DFT results

Q: What does r²SCAN+rVV10 give for CuNbMo2Se6 (Cmc21)?
A: The mass density is 6.82 g/cc, the ΔE vs. competing phases is 12 meV/atom and the cohesive energy is 4.66 eV per atom.